We ran r2SCAN on Li incorporated on the Al sublattice (Li_{Al}) in WAl12 (space group Im-3, cubic) (1 in every 48 substituted) and found that its ΔE_sub is 0.52 eV. We ran PBEsol on C incorporated on the N sublattice (C_{N}) (next to 2 Nb and 4 Zr) in Zr2TiNb2N5 (space group I4mm, tetragonal) (1 in every 25 substituted) and found that its ΔE_sub is 1.66 eV. When C incorporated on the B sublattice (C_{B}) (9-fold site) in ZrNbB2 (space group C2, monoclinic) (1 in every 14 substituted) is calculated with r2SCAN, the ΔE_sub is 0.93 eV. We ran HSE06 on Ta incorporated on the Nb sublattice (Ta_{Nb}) in TiNbGaC (space group P-6m2, hexagonal) (1 in every 8 substituted) and found that its ΔE_sub is -0.01 eV. We ran PET-OMAD-S+D3(BJ) (machine-learned potential) on Tl incorporated on the In sublattice (Tl_{In}) (site 1 of 4) in In4Ga4Se7Te (space group P1, triclinic) (1 in every 8 substituted) and found that its ΔE_sub is 0.62 eV. We ran r2SCAN+D3(BJ) on vanadium incorporated on the Os sublattice in osmium tetrachloride (OsCl4) (space group Cmmm, orthorhombic) (1 in every 6 substituted) and found that its ΔE_sub is -3.77 eV. When Mn substituting for Cr in HfWCr4 (space group F-43m) (1 in 16) is calculated with HSE06, the ΔE_sub is 0.90 eV. When Cu incorporated on the Au sublattice (Cu_{Au}) in ZrAu2Ga (space group Fm-3m, cubic) (1 in every 16 substituted) is calculated with TM (remark: doubtful: it includes the strain energy of another functional's geometry), the ΔE_sub is 0.43 eV. We ran MS-B86bl on Cr incorporated on the Fe sublattice (Cr_{Fe}) in NaFeH3 (space group P6_3/mmc, hexagonal) (1 in every 6 substituted) (remark: doubtful: it includes the strain energy of another functional's geometry) and found that its ΔE_sub is -1.06 eV. We ran HSE06 on S incorporated on the O sublattice (S_{O}) (site 3 of 3) in β-lutetium pyrosilicate (1 in every 28 substituted) and found that its ΔE_sub is 4.10 eV. When Ga incorporated on the Si sublattice (Ga_{Si}) in La2RhSi3 (space group P6/mmm, hexagonal) (1 in every 12 substituted) is calculated with N12, the ΔE_sub is 0.64 eV. When Te incorporated on the S sublattice (Te_{S}) (site 2 of 3) in Cu2CdSiS4 (space group Pmn2_1, orthorhombic) (1 in every 16 substituted) is calculated with r2SCAN, the ΔE_sub is 1.37 eV. When W incorporated on the Pd sublattice (W_{Pd}) in C11b Ti2Pd (1 in every 9 substituted) is calculated with GAM (remark: doubtful: it includes the strain energy of another functional's geometry), the ΔE_sub is 1.66 eV. We ran r2SCAN on Ag incorporated on the Pt sublattice (Ag_{Pt}) in Hf5Co2Pt (space group Fmmm, orthorhombic) (1 in every 4 substituted) and found that its ΔE_sub is 2.35 eV. When Bi substituting for Si (5-fold site) in Ca2Pt7GaSi3 (space group I-4m2) (1 in 6) is calculated with r2SCAN, the ΔE_sub is 2.78 eV. We ran MACE-MPA-0 (machine-learned potential) on La incorporated on the Hf sublattice (La_{Hf}) (8-fold site) in Hf5Ge3 (space group P6_3/mcm, hexagonal) (1 in every 20 substituted) and found that its ΔE_sub is 1.98 eV. We ran AM05 on Au incorporated on the Pd sublattice (Au_{Pd}) (site 2 of 3) in La2Pd4AgSi3 (space group P-4m2, tetragonal) (1 in every 16 substituted) (remark: doubtful: it includes the strain energy of another functional's geometry) and found that its ΔE_sub is 0.60 eV. We ran LDA on Si substituting for Al (next to 2 P and 2 Sb) in In2AlPSb2 (space group Cm) (1 in 6) (remark: doubtful: it includes the strain energy of another functional's geometry) and found that its ΔE_sub is 1.50 eV. When Cu incorporated on the Mg sublattice (Cu_{Mg}) in chalcopyrite MgSnSb2 (1 in every 10 substituted) is calculated with OFR2 (remark: doubtful: it includes the strain energy of another functional's geometry), the ΔE_sub is 1.22 eV. When Cd substituting for Li in LiScHf2O6 (space group R3) (1 in 4) is calculated with HSE06 (remark: doubtful: it includes the strain energy of another functional's geometry), the ΔE_sub is 5.02 eV. We ran r2SCAN+D3(BJ) on As incorporated on the Te sublattice (As_{Te}) (next to 1 Sn, 1 Ti and 1 Zr) in Zr2TiSnTe8 (space group P2/m, monoclinic) (1 in every 16 substituted) and found that its ΔE_sub is 1.00 eV. When Nb incorporated on the Ga sublattice (Nb_{Ga}) in full-Heusler Co2MnGa (1 in every 8 substituted) is calculated with r2SCAN, the ΔE_sub is 0.05 eV. We ran r2SCAN+D3(BJ) on P incorporated on the C sublattice (P_{C}) in Y2CS (space group R-3m, rhombohedral) (1 in every 7 substituted) and found that its ΔE_sub is -2.29 eV. When As incorporated on the S sublattice (As_{S}) (site 4 of 4) in TaWS4 (space group R3m, rhombohedral) (1 in every 16 substituted) is calculated with rVV10, the ΔE_sub is 2.39 eV.